Computed values

1. MnFe₂Ni₃ [P4/nmm], (100) slab, 10.4 Å film: r2SCAN meta-GGA work function Φ 4.46 eV
2. Hf2ZrNbN4 [R-3m], (11-20) surface, 6.3 Å film: DFT-LDA work function Φ 3.08 eV
3. Sr₄RhAg, slab model of the (010) surface, about 14 Å thick (on the ordered crystal's own axes), with Ca for the outermost Sr: HSE06 hybrid DFT work function Φ 2.80 eV
4. YScMn₂CSi₂ [Cm], (010) slab, 9.2 Å film: HSE06 hybrid DFT (remark: doubtful) work function Φ 3.79 eV
5. Hf₆N₅ [C2/m], (110) slab, 13.7 Å film: HSE06 hybrid DFT work function Φ 3.55 eV
6. TaRhNiCu [I4̄m2], (100) slab, 7.6 Å film: DFT-LDA work function Φ 4.90 eV
7. Mn₂Ir, slab model of the (010) surface, about 7 Å thick, with Co for the outermost Ir: GGA-PBEsol (remark: doubtful) work function Φ 4.22 eV
8. PtPd₃Ag₂ [P2₁/m], (100) slab, 7.9 Å film: HSE06 hybrid DFT work function Φ 5.10 eV